First-principles data

A Cu atom occupying a Zn lattice site (CuZn) in CdZnS2 [P-4m2] was studied in r2SCAN, against HSE06's band edges, where its donor level below the CBM equals 2.34 eV, its acceptor level above the VBM equals 1.10 eV and its deepest defect level measured from the nearest band edge equals 1.10 eV. Within r2SCAN, against HSE06's band edges, the S interstitial (S_i) in Sr12Al14O33 [I-4] is found to have a donor level below the CBM of 1.99 eV, an acceptor level above the VBM of 1.46 eV and a deepest defect level measured from the nearest band edge of 1.38 eV. The Cl interstitial (Cl_i) in Ca4Bi6O13 [Amm2] was studied in r2SCAN, against HSE06's band edges, where its donor level below the CBM equals 2.60 eV, its acceptor level above the VBM equals 1.07 eV and its deepest defect level measured from the nearest band edge equals 1.07 eV. Interstitial Hg in CdSb2 [I4122] was studied in a hydrogen-like model (on r2SCAN+rVV10's band mass) (remark: a hydrogen-like estimate), where its donor level below the CBM equals 0.00 eV and its deepest defect level measured from the nearest band edge equals 0.02 eV. Within r2SCAN, against HSE06's band edges, the Al interstitial (Al_i) in K2NiF4-type Ca2SiO4 [I4/mmm] is found to have a donor level below the CBM of 1.58 eV, an acceptor level above the VBM of 4.55 eV and a deepest defect level measured from the nearest band edge of 1.65 eV. Within r2SCAN+rVV10, against HSE06's band edges, the S interstitial (S_i) in pyrophyllite dehydroxylate (Al2Si4O11) is found to have a donor level below the CBM of 4.59 eV, an acceptor level above the VBM of 3.23 eV and a deepest defect level measured from the nearest band edge of 2.88 eV. A Ga self-interstitial (Ga_i) in Ag2InGaTe2Se2 [C2] was studied in a hydrogen-like model (on r2SCAN+rVV10's band mass) (remark: a hydrogen-like estimate), where its donor level below the CBM equals 0.01 eV. Within r2SCAN, against HSE06's band edges, a Si atom occupying a P lattice site (SiP) in MgP2 [Pna21] is found to have a donor level below the CBM of 1.68 eV, a deepest defect level measured from the nearest band edge of 0.95 eV, an acceptor level above the VBM of 1.09 eV, a classical carrier capture barrier ΔE_b of 0.93 eV and an acceptor-related emission peak energy of 0.88 eV. Within r2SCAN+rVV10, against HSE06's band edges, C on S's site in Ba3SiS5 [Pnma] is found to have a donor level below the CBM of 2.11 eV, an acceptor level above the VBM of 2.04 eV and a deepest defect level measured from the nearest band edge of 1.78 eV. Within r2SCAN, against HSE06's band edges, the As interstitial (As_i) in Al2HfO5 [Cmcm] is found to have a donor level below the CBM of 2.54 eV, an acceptor level above the VBM of 4.28 eV and a deepest defect level measured from the nearest band edge of 3.22 eV. Within r2SCAN+rVV10, against HSE06's band edges, the S interstitial (S_i) in Bi4As2Se3 [P-3m1] is found to have a donor level below the CBM of 0.35 eV and a deepest defect level measured from the nearest band edge of 0.26 eV. An I atom occupying an O lattice site (IO) in Sr4Bi2O [I4mm] was studied in a hydrogen-like model (on r2SCAN+rVV10's band mass) (remark: a hydrogen-like estimate), where its donor level below the CBM equals 0.01 eV and its deepest defect level measured from the nearest band edge equals 0.01 eV. Interstitial F in GeO [P212121] was studied in r2SCAN, against HSE06's band edges, where its donor level below the CBM equals 0.96 eV, its acceptor level above the VBM equals 0.68 eV and its deepest defect level measured from the nearest band edge equals 0.68 eV. The H interstitial (H_i) in perovskite LaYO3 was studied in r2SCAN, against HSE06's band edges, where its donor level below the CBM equals 2.63 eV, its acceptor level above the VBM equals 3.68 eV, its deepest defect level measured from the nearest band edge equals 2.63 eV and its formation energy of interstitial H⁺ with the Fermi level at the valence band maximum (H2 gas reference) equals -1.97 eV. A Co atom occupying a Ga lattice site (CoGa) in calcium-ferrite-type CaGa2O4 was studied in r2SCAN, against HSE06's band edges, where its donor level below the CBM equals 3.44 eV, its acceptor level above the VBM equals 3.40 eV and its deepest defect level measured from the nearest band edge equals 1.68 eV. Within r2SCAN, against HSE06's band edges, interstitial Ag in Ba3Mo2O9 [R-3c] is found to have a donor level below the CBM of 0.58 eV, a deepest defect level measured from the nearest band edge of 1.17 eV and an acceptor level above the VBM of 3.63 eV.